First-principles data

Compound	Symmetry	Case	Method	Remark	Result
polar Pca2_1 Hf0.5Zr0.5O2(001) slab between two ZrN(110) electrodes held at the same potential	-	tFE = 8 cation layers, ordered cations, B1-ZrN strained to the FE lattice, abrupt monodomain model, P vs. cubic fluorite	PBEsol with a finer k-mesh on r2SCAN+rVV10 geometries	the same calculation in HSE06 missed its lab check; the electrode is strained by up to 6.4%; an electrode reconstructed	conduction-band offset from the electrode Fermi level (P away from the interface) 0.99 eV; electron barrier Φe at the interface with positive bound polarization charge 0.70 eV; φBp at the interface where P points from the electrode into the film 3.05 eV; EF − EV at the interface that the polarisation points towards 3.33 eV
clean AlAs(001) c(4×4)β	-	reaction H2S(g) → SH* + H* (dissociative adsorption) at the two atoms of one dimer (bare As and bare As), the block's centre dimer, cell area 1.28 nm²	RPBE//r2SCAN+rVV10	not checked against measurements	reactant Ead (negative for exothermic adsorption) 0.11 eV; final-state energy referenced to the separated reactants 1.23 eV
a single Mn adatom at an A step (with a square microfacet) of Ni(111)	-	-	transition-state theory on r2SCAN+rVV10 with RPBE's prefactor	this method missed its lab check on barriers; only a scale, as the barrier is under 3 kT	k_terrace per path for hopping (T = 25 °C) 3.4e+11 s⁻¹; k_terrace per path for hopping (T = 100 °C) 4.7e+11 s⁻¹; k_terrace per path for hopping (T = 250 °C) 6.9e+11 s⁻¹; k_terrace per path for hopping (T = 400 °C) 8.5e+11 s⁻¹
Si	-	(B_Si–C_i) defect complex, spin magnetic moments of 0 and 1 μB in charge states +1 and 0, respectively	DD-r2SCAN	-	charge-state transition level (0/+) referenced to the VBM 0.02 eV; charge-state transition level (0/+) under the CBM 1.13 eV
aqueous equilibrium [Cu(C10H13N2O8)(H2O)]²⁻ ⇌ [Cu(C10H12N2O8)(H2O)]³⁻ + H⁺	-	ligand, in any protonation state: ethylenediaminetetraacetate	PBE0-D3(BJ)/SMD//B3LYP-D4 with 12 explicit outer waters	the same calculation in ωB97M-V/SMD missed its lab check; the method's mean absolute error on like measurements is 2.2 log units	acid ionization constant (pK_a) at 25 °C 7.8
unmodified ZrO2(-111) in the monoclinic phase	-	ordered monolayer of the thiol C6HF5S (R-SH → RS* + H*, R = pentafluorophenyl, H* on a surface anion), 3-molecule cell, 3.38 molecules/nm²	rev-vdW-DF2	not checked against measurements	energy of reaction per attached molecule starting from the unfunctionalised substrate and the gas (negative if downhill) -1.53 eV; energy change per unit area on reaction of the gas with the uncoated surface (negative if energy is released) -5.2 eV/nm²
(101) face of alpha-cristobalite SiO2 with 2.4 O-bound trimethylsilyl groups and 2.4 OH groups per square nanometre	-	O atom (in a molecule with no bond to the surface; bonded to C; accepting an H bond from O) of intact adsorbed butanal, surface coverage 0.61 nm⁻²	r2SCAN on r2SCAN+rVV10 geometries	one of several forms of this termination; at best metastable, as a reacted form is lower; less sure, as electrons probably drifted into a level that the hole pulls down	QTAIM charge of O in the presence of the core hole, including the hole's charge -0.68 e; gain in QTAIM electron population of the adsorbate due to the core hole (exaggerates the charge transfer) 0.14
a 3-atom Fe cluster on monolayer 1T-HfS2	-	lowest form found, unreacted with the surface	DFT (PBEsol)	the same calculation in r2SCAN+rVV10 missed its lab check; a much lower form may have been missed; the heaped form may be barely stable, or a saddle	Eb/n relative to isolated adatoms (positive = attractive) -0.31 eV; E/atom above the bulk metal 1.29 eV; E_bind per atom, free-atom reference (positive = stable) 4.36 eV
gaseous VO(OiPr)3	-	name: triisopropoxooxovanadium	binary-encounter-Bethe (BEB) theory on G0W0 levels//ωB97X-D3(BJ)	not checked against measurements	total electron impact ionisation cross-section at 10 eV 0.0199 Å²; total electron impact ionisation cross-section at 12 eV 0.707 Å²; total electron impact ionisation cross-section at 15 eV 3.82 Å²; total electron impact ionisation cross-section at 20 eV 11.7 Å²; total electron impact ionisation cross-section at 30 eV 23.5 Å²; total electron impact ionisation cross-section at 50 eV 33.7 Å²
NbF3I2 + HI → NbF2I3 + HF (gas-phase protonolysis)	-	-	transition-state theory with Eckart tunneling on ωB97M-V//ωB97X-D3(BJ)	this method missed its lab check on rates	log10 k at 100 °C (high-pressure limit, k in cm³ molecule⁻¹ s⁻¹) -20.4; log10 k at 200 °C (high-pressure limit, k in cm³ molecule⁻¹ s⁻¹) -19.0; log10 k at 300 °C (high-pressure limit, k in cm³ molecule⁻¹ s⁻¹) -18.1; log10 k at 400 °C (high-pressure limit, k in cm³ molecule⁻¹ s⁻¹) -17.4
amorphous InGaZnO4 quenched at 3 K/ps	-	In atom (with a share of the trapped electrons; neighbours O at 2.18, 2.21 and 2.24 Å; nearest metal Ga at 2.66 Å; 1.88 Å from the defect) at an O vacancy holding one H (charge -1; as H on metal; the missing O was bonded to 1 In, 1 Ga and 1 Zn; nearest metals Ga at 1.6 Å, In at 1.9 Å, Zn at 1.9 Å, Ga at 3.2 Å and In at 3.5 Å)	r2SCAN meta-GGA	not checked against measurements; a learned potential made the glass; metals trap two of the electrons, and in HSE06 such forms are almost never as stable as charge +1; includes a lasting rearrangement of the glass; without the cell's charged background, about 0.2 eV higher per unit of positive charge; with the core hole its sign may differ	In 1s XPS binding energy shift (initial-state approximation) referenced to the mean of all In sites in the defect-free film 0.32 eV; In 1s binding energy shift in the initial-state approximation, relative to the same atom without the defect -0.02 eV
theta-Al2O3	C2/m	Ga on Al's site next to a vacancy of O, charge +1, spin 1/2, on the Al site with 4 O at a mean 1.77 Å and the O site with 3 Al at a mean 1.83 Å, about Cs symmetry, nucleus: Ga with 3 O at 1.83 to 1.87 Å, part of the defect and with the most spin	PBEsol on HSE06 geometries	this charge is never the stable one	nuclear quadrupole coupling constant (NQCC) of gallium-69 17.6 MHz; integrated spin magnetization in the atom's Voronoi volume 0.444 electrons
an N vacancy near the interface of amorphous Al2O3 on amorphous Si3N4	-	4.1 Å into the amorphous Si3N4 from interface 2, at a site bonded to 2 Si	TASK	one site in one model; shallow levels aren't counted	energetically favored charge state with the Fermi level at the top of the valence band of amorphous Si3N4 1 e; stable charge state with the Fermi level at the conduction band minimum of a-Si3N4 -1 e
reaction Rh(CH2CHCHCH2)(Cp)* → Rh(Cp)* + CH2CHCHCH2* on Rh(211) precovered with 7.9 NH per nm²	-	surface cell area 1.78 nm²	harmonic transition-state theory on RPBE//rev-vdW-DF2	may be too fast, as any rise to the separated fragments isn't counted	log10 of the unblocked reaction probability per gas-surface encounter at 300 °C (no blocking by the layer) -26.1
4H-SiC	-	(V_Si–F_i) defect complex, hexagonal Si site, spin moment 1 μB in charge state 0 and 2 μB in charge state -1	HSE06 hybrid DFT	the spin is unsure; may be a broken-symmetry spin state; such values missed their lab check	emission FWHM at 0 K for electron capture in charge state 0 0.29 eV; free-to-bound emission linewidth at 0 K (hole capture in charge state -1) 0.36 eV
diamond (C)	-	Pt_C, spin magnetic moments of 0 and 1 μB in charge states +2 and +1, respectively	HISS	such values missed their lab check	relaxation energy in charge state +2, from the equilibrium geometry of charge state +1 0.30 eV; Huang–Rhys S of the final charge state +2 after a vertical transition at the geometry of charge state +1 9.9; accepting-mode phonon energy ħΩ for charge state +2, along the +2/+1 configuration coordinate 31 meV; relaxation energy in charge state +1, from the equilibrium geometry of charge state +2 0.30 eV; Huang–Rhys S of the final charge state +1 after a vertical transition at the geometry of charge state +2 10; accepting-mode phonon energy ħΩ for charge state +1, along the +2/+1 configuration coordinate 30 meV